{"compound": "Ge₃C₂", "space_group": "#44", "system": "(1 1 0)-oriented surface, film 11.4 angstroms in thickness", "method": "r²SCAN+SOC", "calculated bandgap energy [eV]": 0.28}
{"compound": "α-hafnium diantimonide", "system": "(0 1 0)-oriented surface, film 3.7 angstroms in thickness", "method": "HISS", "calculated bandgap energy [eV]": 0.00}